## monoclinic HfO2 [P21/c], interstitial F next to interstitial H, charge +1, spin 1/2, about C1 symmetry, nucleus: Hf with 7 O at 2.05 to 2.24 Å, 3.06 Å from the atom with the most spin
HSE06 results
remark: the isotropic part lacks core polarization
smallest-magnitude principal value of the ¹⁷⁷Hf hyperfine tensor: -6.06 MHz
principal component of A(¹⁷⁷Hf) with the second-largest magnitude: -6.38 MHz
hafnium-177 hyperfine interaction tensor eigenvalue farthest from zero: -6.80 MHz